Computed values

trigonal Te (space group P3121), interstitial Mo by DD-RSH-CAM => distance between Mo and its nearest neighbor Te in the +2 charge state 2.70 Å, distance between Mo and its nearest neighbor Te in the +1 charge state 2.67 Å, distance between Mo and its nearest neighbor Te in the 0 charge state 2.65 Å